Calculations on NaInSn3Ge2 [C2] with DFT-r2SCAN yield a shear modulus of 24 GPa and a Young's modulus of 60 GPa. Calculations on the (110) surface of W2ReTc [#225] with DFT-PBEsol yield a work function of 4.96 eV. With DFT-r2SCAN, we obtain for LaNdRhIrO6 [#8] a shear modulus of 82 GPa and a Young's modulus of 216 GPa. With r2SCAN+D4, we obtain for C12H11BNF3 [P1] a magnetic moment of 0.00 μB/atom. Calculations on MgAl2SiAs4 [Pmn21] with DFT-r2SCAN yield a volume of 23.2 Å³/atom. With r2SCAN+D4, we obtain for GeSbSe [Pnna] a volume of 30.0 Å³/atom. With DFT-r2SCAN, we obtain for AlB2-type ScB2 [#191] a density of 3.67 g/cm³, an energy above competing phases of -463 meV/atom, a cohesive energy of 6.37 eV/atom and a states at Fermi level of 0.28 per eV per atom. In the lab, it shows a density of 3.65 g/cm³. Calculations on CuBe2BSe4 [#121] with r2SCAN+rVV10 yield a magnetic moment of 0.00 μB/atom. Calculations on NaAsSe2 [#9] with r2SCAN+rVV10 yield a density of 4.12 g/cm³, an energy above competing phases of -34 meV/atom and a cohesive energy of 3.04 eV/atom. With DFT-r2SCAN, we obtain for the (0001) surface of Ca3Mg6SnGeSi3 [#173] (remark: may be polar) a surface energy of 1.03 J/m2. Calculations on ScMg6Ti2C [#164] with DFT-r2SCAN (remark: the magnetic order is undecided) yield a largest atomic moment of 0.29 μB, a magnetisation of 0.00 T, a size of the spin polarisation at Fermi level of 0.00 % and a lead of parallel spins over the best other order of -7 meV per magnetic atom. Calculations on Li3CaHf8Zr4N16 [#139] with DFT-r2SCAN yield a bulk modulus of 246 GPa.